DFT results

| crystal | symmetry | experiment | method | formation energy [eV per atom] |
|---|---|---|---|---|
| NaYBeF6 | P21/m, #11 | - | r²SCAN | -3.82 |
| tristrontium aluminate | R-3, #148 | Sr3Al2O6 (Pa-3): formation enthalpy -844.79 kcal/mol (298 K) | r²SCAN | -3.18 |
| Sc4Mn4Si7 | I4/mmm | - | r²SCAN | -0.61 |
| NaSbI4 | P2/c, #13 | - | r2SCAN+rVV10 | -0.69 |
| NiMnSc2O6 | R3, #146 | - | r2SCAN+U | -2.73 |
| TaN | P-62m | TaN (phase not stated): formation enthalpy -252.3 kJ/mol (298 K) | r²SCAN | -1.36 |
| RbFeSi2O6 | C2/c | - | r2SCAN+U | -2.57 |
| Rb2Pb(SeO3)2 | R-3m, #166 | - | r2SCAN+rVV10 | -1.42 |
| BaZnGe | P63/mmc, #194 | - | r²SCAN | -0.60 |
| AgFe2AlTe4 | I-42m, #121 | - | r2SCAN+rVV10 | -0.15 |
| YGe3 | Cmcm, #63 | - | GGA-PBEsol | -0.54 |
| Fe5Pd7 | P4/mmm | - | r²SCAN | -0.13 |